Simulation summary

r2SCAN gives Cu1 Sc1 Si1 (P-62m, hexagonal) (geometry optimized at the r²SCAN level) a ρλ along the a axis at constant λ of 62.1 ×10⁻¹⁶ Ω m², a resistivity–mean free path product for transport along c, constant-λ approximation of 27.4 ×10⁻¹⁶ Ω m² and a ρλ (constant λ, from direction-averaged σ) of 43.7 ×10⁻¹⁶ Ω m².

HSE06 predicts that Ba2 N1 (R-3m, rhombohedral) (geometry optimized at the r²SCAN level) (remark: without dispersion, so weakly bound layers or chains may lie too far apart) has a ρλ along the a axis at constant λ of 29.4 ×10⁻¹⁶ Ω m², a resistivity–mean free path product for transport along c, constant-λ approximation of 789 ×10⁻¹⁶ Ω m² and a ρλ (constant λ, from direction-averaged σ) of 43.2 ×10⁻¹⁶ Ω m².

PBEsol predicts that B1 Pd4 Sr1 (Pnma, orthorhombic) (r2SCAN-optimized geometry with lattice parameters b < a < c) has a ρλ along the a axis at constant λ of 15.6 ×10⁻¹⁶ Ω m², a ρλ along the b axis at constant λ of 27.9 ×10⁻¹⁶ Ω m², a resistivity–mean free path product for transport along c, constant-λ approximation of 40.5 ×10⁻¹⁶ Ω m² and a ρλ (constant λ, from direction-averaged σ) of 24.1 ×10⁻¹⁶ Ω m².

r2SCAN gives Al1 Au2 (Pnma, orthorhombic) (r2SCAN-optimized geometry with lattice parameters b < a < c) a ρλ along the a axis at constant λ of 14.4 ×10⁻¹⁶ Ω m², a ρλ along the b axis at constant λ of 11.8 ×10⁻¹⁶ Ω m², a resistivity–mean free path product for transport along c, constant-λ approximation of 21.7 ×10⁻¹⁶ Ω m² and a ρλ (constant λ, from direction-averaged σ) of 15.0 ×10⁻¹⁶ Ω m².

PBEsol predicts that Al1 Lu1 Pd1 (P-62m, hexagonal) (geometry optimized at the r²SCAN level) has a ρλ along the a axis at constant λ of 18.8 ×10⁻¹⁶ Ω m², a resistivity–mean free path product for transport along c, constant-λ approximation of 7.85 ×10⁻¹⁶ Ω m² and a ρλ (constant λ, from direction-averaged σ) of 12.8 ×10⁻¹⁶ Ω m².

HSE06 predicts that Ge2 Ru2 Y1 (I4/mmm, tetragonal) (geometry optimized at the r²SCAN level) has a ρλ along the a axis at constant λ of 20.1 ×10⁻¹⁶ Ω m², a resistivity–mean free path product for transport along c, constant-λ approximation of 11.1 ×10⁻¹⁶ Ω m² and a ρλ (constant λ, from direction-averaged σ) of 15.8 ×10⁻¹⁶ Ω m².

LAK predicts that Ag1 Lu1 Si1 (P-62m, hexagonal) (geometry optimized at the r²SCAN level) has a ρλ along the a axis at constant λ of 118 ×10⁻¹⁶ Ω m², a resistivity–mean free path product for transport along c, constant-λ approximation of 53.8 ×10⁻¹⁶ Ω m² and a ρλ (constant λ, from direction-averaged σ) of 84.3 ×10⁻¹⁶ Ω m².

LAK predicts that MgZn2-type ScRe<sub>2</sub> (geometry optimized at the r²SCAN level) has a ρλ along the a axis at constant λ of 15.1 ×10⁻¹⁶ Ω m², a resistivity–mean free path product for transport along c, constant-λ approximation of 10.3 ×10⁻¹⁶ Ω m² and a ρλ (constant λ, from direction-averaged σ) of 13.1 ×10⁻¹⁶ Ω m².

PBEsol gives Cu3 Sn1 (P6<sub>3</sub>/mmc, hexagonal) (geometry optimized at the r²SCAN level) a ρλ along the a axis at constant λ of 9.94 ×10⁻¹⁶ Ω m², a resistivity–mean free path product for transport along c, constant-λ approximation of 9.80 ×10⁻¹⁶ Ω m² and a ρλ (constant λ, from direction-averaged σ) of 9.89 ×10⁻¹⁶ Ω m².

LAK gives Ca5 Pd2 (C2/c, monoclinic) (crystal structure from r²SCAN, cell edges b, c, a in order of increasing length) a ρλ (constant λ, from direction-averaged σ) of 25.9 ×10⁻¹⁶ Ω m².

LAK predicts that B2 Ga1 Ir5 Mg2 (P4/mbm, tetragonal) (geometry optimized at the r²SCAN level) has a ρλ along the a axis at constant λ of 21.9 ×10⁻¹⁶ Ω m², a resistivity–mean free path product for transport along c, constant-λ approximation of 11.8 ×10⁻¹⁶ Ω m² and a ρλ (constant λ, from direction-averaged σ) of 17.1 ×10⁻¹⁶ Ω m².

PBEsol gives Ba (Fm-3m, cubic) (geometry optimized at the r²SCAN level) (remark: the lattice has imaginary phonons at 295 K in one or more functionals) a ρλ at constant λ of 29.5 ×10⁻¹⁶ Ω m².

r2SCAN predicts that As2 Ba1 Cu6 (P4/mmm, tetragonal) (geometry optimized at the r²SCAN level) has a ρλ along the a axis at constant λ of 14.9 ×10⁻¹⁶ Ω m², a resistivity–mean free path product for transport along c, constant-λ approximation of 24.7 ×10⁻¹⁶ Ω m² and a ρλ (constant λ, from direction-averaged σ) of 17.2 ×10⁻¹⁶ Ω m².

r2SCAN predicts that D023 Pd<sub>3</sub>Tl (geometry optimized at the r²SCAN level) has a ρλ along the a axis at constant λ of 37.6 ×10⁻¹⁶ Ω m², a resistivity–mean free path product for transport along c, constant-λ approximation of 43.0 ×10⁻¹⁶ Ω m² and a ρλ (constant λ, from direction-averaged σ) of 39.3 ×10⁻¹⁶ Ω m².

HSE06 predicts that YPdAl (Pnma) (r2SCAN structure, axes b < a < c) has a ρλ along the a axis at constant λ of 18.9 ×10⁻¹⁶ Ω m², a ρλ along the b axis at constant λ of 16.9 ×10⁻¹⁶ Ω m², a resistivity–mean free path product for transport along c, constant-λ approximation of 26.4 ×10⁻¹⁶ Ω m² and a ρλ (constant λ, from direction-averaged σ) of 20.0 ×10⁻¹⁶ Ω m².

PBEsol predicts that ZrRuP (Pnma) (r2SCAN structure, axes b < a < c) has a ρλ along the a axis at constant λ of 21.0 ×10⁻¹⁶ Ω m², a ρλ along the b axis at constant λ of 17.9 ×10⁻¹⁶ Ω m², a resistivity–mean free path product for transport along c, constant-λ approximation of 14.0 ×10⁻¹⁶ Ω m² and a ρλ (constant λ, from direction-averaged σ) of 17.1 ×10⁻¹⁶ Ω m².

PBEsol gives D022 Al<sub>3</sub>Ta (I4/mmm, tetragonal) (geometry optimized at the r²SCAN level) a ρλ along the a axis at constant λ of 61.1 ×10⁻¹⁶ Ω m², a resistivity–mean free path product for transport along c, constant-λ approximation of 43.8 ×10⁻¹⁶ Ω m² and a ρλ (constant λ, from direction-averaged σ) of 54.0 ×10⁻¹⁶ Ω m².

r2SCAN gives eta-AuSn<sub>4</sub> (Ccce, orthorhombic) (r²SCAN meta-GGA geometry, axes labelled b, a, c from longest to shortest) a ρλ along the a axis at constant λ of 12.9 ×10⁻¹⁶ Ω m², a ρλ along the b axis at constant λ of 15.0 ×10⁻¹⁶ Ω m², a resistivity–mean free path product for transport along c, constant-λ approximation of 15.3 ×10⁻¹⁶ Ω m² and a ρλ (constant λ, from direction-averaged σ) of 14.3 ×10⁻¹⁶ Ω m².

LAK gives Al1 Ca1 Pt1 (Pnma, orthorhombic) (r2SCAN-optimized geometry with lattice parameters b < a < c) a ρλ along the a axis at constant λ of 17.9 ×10⁻¹⁶ Ω m², a ρλ along the b axis at constant λ of 10.1 ×10⁻¹⁶ Ω m², a resistivity–mean free path product for transport along c, constant-λ approximation of 34.7 ×10⁻¹⁶ Ω m² and a ρλ (constant λ, from direction-averaged σ) of 16.3 ×10⁻¹⁶ Ω m².

r2SCAN+SOC gives Ag3 Sb1 (Pmmn, orthorhombic) (r2SCAN-optimized geometry with lattice parameters a < c < b) a ρλ along the a axis at constant λ of 25.5 ×10⁻¹⁶ Ω m², a ρλ along the b axis at constant λ of 34.6 ×10⁻¹⁶ Ω m², a resistivity–mean free path product for transport along c, constant-λ approximation of 38.8 ×10⁻¹⁶ Ω m² and a ρλ (constant λ, from direction-averaged σ) of 31.9 ×10⁻¹⁶ Ω m².

PBEsol gives Nb1 Rh1 (P2/m, monoclinic) (remark: not checked against measurements; the lattice has imaginary phonons at 295 K in one or more functionals) a (ρλ)_xx along a, constant mean free path of 6.32 ×10⁻¹⁶ Ω m², a ρλ product (constant mean free path), yy, along b of 6.46 ×10⁻¹⁶ Ω m², a (ρλ)_zz, constant mean free path of 11.4 ×10⁻¹⁶ Ω m², a ρλ product (constant mean free path), xz of -0.0203 ×10⁻¹⁶ Ω m² and a direction-averaged ρ₀λ product (constant mean free path approximation) of 7.49 ×10⁻¹⁶ Ω m².

HSE06 gives monoclinic Nb<sub>6</sub>C<sub>5</sub> (C2/m, monoclinic) (r²SCAN meta-GGA geometry, axes labelled b, a, c from longest to shortest) a ρλ (constant λ, from direction-averaged σ) of 16.6 ×10⁻¹⁶ Ω m².

HSE06 gives C15 CaPd<sub>2</sub> (geometry optimized at the r²SCAN level) a ρλ at constant λ of 23.2 ×10⁻¹⁶ Ω m².

PBEsol predicts that Zr<sub>2</sub>PbC MAX phase (geometry optimized at the r²SCAN level) has a ρλ along the a axis at constant λ of 11.0 ×10⁻¹⁶ Ω m², a resistivity–mean free path product for transport along c, constant-λ approximation of 33.6 ×10⁻¹⁶ Ω m² and a ρλ (constant λ, from direction-averaged σ) of 14.2 ×10⁻¹⁶ Ω m².